Computed values

DFT (PBEsol) predicts that ordered W$_{0.5}$Mo$_{0.5}$C [Imm2] has an electron-phonon coupling constant λ of 0.164 and an electronic mean free path at T = 300 K of 23.48 nm.

PET-OMAD-S (machine-learned potential) predicts that ordered Sn$_{0.125}$Si$_{0.875}$ [P3m1] has a V/N of 21.6 Å³/atom.

DFT-LDA gives rock-salt LaSe [Fm-3m] an electronic density of states near the Fermi level (within about 0.2 eV) of 0.589 states/eV per atom, an avg. Fermi velocity v$_F$ of 6.892 10⁵ m/s, an unscreened plasma energy averaged over polarisation directions of 5.595 eV and a direction-averaged ρλ of 11.59 10⁻¹⁶ Ω m².

DFT (PBEsol) predicts that Li$_2$AlZn [F$\bar{4}$3m] ((1,1) superlattice) has an electronic density of states near the Fermi level (within about 0.4 eV) of 0.235 states/eV per atom, a polycrystalline shear modulus in the Voigt-Reuss-Hill approximation of 40.48 GPa, a Young's modulus (Voigt–Reuss–Hill average) of 95.44 GPa, an ω$_{max}$(Γ) of the simulation cell of 409.6 cm-1, an unscreened plasma energy averaged over polarisation directions of 7.142 eV and a direction-averaged ρλ of 10.54 10⁻¹⁶ Ω m².